We ran r2SCAN meta-GGA on the C–vacancy complex (C_O–V_O) in monoclinic hafnium oxide (lowest-energy structure taken separately for each charge) (remark: not checked against measurements) and found that its min eig(P_ij), elastic dipole tensor, q = -2, E_F − E_VBM = 0 (positive for expansion) is 1.8 eV, its middle of the three eigenvalues of the elastic dipole P, charge state q = -2, Fermi level pinned at the VBM, P > 0 for expansion is 6.0 eV and its maximum eigenvalue of the elastic dipole tensor P_ij for q = -2 and E_F = E_VBM (positive = expansive) is 14.7 eV.
When Cl at an interstitial site (Cl_i) in alpha-alumina (at the energy minimum of the migration path) is calculated with HSE06 hybrid DFT (remark: a rival form or path lies close; not checked against measurements), the min eig(P_ij), elastic dipole tensor, q = +1, E_F − E_VBM = 0 (positive for expansion) is 22.4 eV, the middle of the three eigenvalues of the elastic dipole P, charge state q = +1, Fermi level pinned at the VBM, P > 0 for expansion is 37.7 eV and the maximum eigenvalue of the elastic dipole tensor P_ij for q = +1 and E_F = E_VBM (positive = expansive) is 42.9 eV.
We ran DD-r2SCAN on the Y–vacancy complex (Y_Al–V_Al) in aluminum nitride (lowest-energy structure taken separately for each charge) (remark: not checked against measurements) and found that its min eig(P_ij), elastic dipole tensor, q = -1, E_F − E_VBM = 0 (positive for expansion) is 2.9 eV, its middle of the three eigenvalues of the elastic dipole P, charge state q = -1, Fermi level pinned at the VBM, P > 0 for expansion is 29.6 eV and its maximum eigenvalue of the elastic dipole tensor P_ij for q = -1 and E_F = E_VBM (positive = expansive) is 32.9 eV.
When a native Zr interstitial (Zr_i) in monoclinic zirconia (P21/c) (lowest-energy structure taken separately for each charge) is calculated with r2SCAN meta-GGA (remark: a doubtful state; not checked against measurements), the min eig(P_ij), elastic dipole tensor, q = +4, E_F − E_VBM = 0 (positive for expansion) is 13.3 eV, the middle of the three eigenvalues of the elastic dipole P, charge state q = +4, Fermi level pinned at the VBM, P > 0 for expansion is 27.2 eV and the maximum eigenvalue of the elastic dipole tensor P_ij for q = +4 and E_F = E_VBM (positive = expansive) is 32.4 eV.
When a Li dopant on a Ga site (Li_Ga) in gallium nitride (lowest-energy structure taken separately for each charge) is calculated with r2SCAN meta-GGA (remark: not checked against measurements), the min eig(P_ij), elastic dipole tensor, q = -2, E_F − E_VBM = 0 (positive for expansion) is 0.0 eV, the middle of the three eigenvalues of the elastic dipole P, charge state q = -2, Fermi level pinned at the VBM, P > 0 for expansion is 0.0 eV and the maximum eigenvalue of the elastic dipole tensor P_ij for q = -2 and E_F = E_VBM (positive = expansive) is 4.7 eV.
When the Al–N complex (Al_Si–N_Si) in silicon (lowest-energy structure taken separately for each charge) is calculated with DD-r2SCAN, the min eig(P_ij), elastic dipole tensor, q = -1, E_F − E_VBM = 0 (positive for expansion) is -14.3 eV, the middle of the three eigenvalues of the elastic dipole P, charge state q = -1, Fermi level pinned at the VBM, P > 0 for expansion is -13.4 eV and the maximum eigenvalue of the elastic dipole tensor P_ij for q = -1 and E_F = E_VBM (positive = expansive) is 1.6 eV.
When an Y dopant on a Si site (Y_Si) in 4H-silicon carbide (P63mc) (lowest-energy structure taken separately for each charge) is calculated with DD-r2SCAN (remark: the spin is unsure; not checked against measurements), the min eig(P_ij), elastic dipole tensor, q = +1, E_F − E_VBM = 0 (positive for expansion) is 13.6 eV, the middle of the three eigenvalues of the elastic dipole P, charge state q = +1, Fermi level pinned at the VBM, P > 0 for expansion is 22.8 eV and the maximum eigenvalue of the elastic dipole tensor P_ij for q = +1 and E_F = E_VBM (positive = expansive) is 23.6 eV.
When interstitial K in HfZrO4 (Pc) (an ordered alloy, in the lowest form on its migration path) is calculated with r2SCAN meta-GGA (remark: a rival form or path lies close; not checked against measurements), the min eig(P_ij), elastic dipole tensor, q = +1, E_F − E_VBM = 0 (positive for expansion) is 15.3 eV, the middle of the three eigenvalues of the elastic dipole P, charge state q = +1, Fermi level pinned at the VBM, P > 0 for expansion is 26.3 eV and the maximum eigenvalue of the elastic dipole tensor P_ij for q = +1 and E_F = E_VBM (positive = expansive) is 34.0 eV.
When a K dopant on a Ga site (K_Ga) in monoclinic gallium oxide (lowest-energy structure taken separately for each charge) is calculated with HSE06 hybrid DFT (remark: not checked against measurements), the min eig(P_ij), elastic dipole tensor, q = -2, E_F − E_VBM = 0 (positive for expansion) is 17.9 eV, the middle of the three eigenvalues of the elastic dipole P, charge state q = -2, Fermi level pinned at the VBM, P > 0 for expansion is 20.2 eV and the maximum eigenvalue of the elastic dipole tensor P_ij for q = -2 and E_F = E_VBM (positive = expansive) is 24.4 eV.
We ran r2SCAN meta-GGA on a Ge dopant on a La site (Ge_La) in hexagonal lanthanum oxide (lowest-energy structure taken separately for each charge) (remark: not checked against measurements) and found that its min eig(P_ij), elastic dipole tensor, q = -1, E_F − E_VBM = 0 (positive for expansion) is 1.3 eV, its middle of the three eigenvalues of the elastic dipole P, charge state q = -1, Fermi level pinned at the VBM, P > 0 for expansion is 2.7 eV and its maximum eigenvalue of the elastic dipole tensor P_ij for q = -1 and E_F = E_VBM (positive = expansive) is 5.2 eV.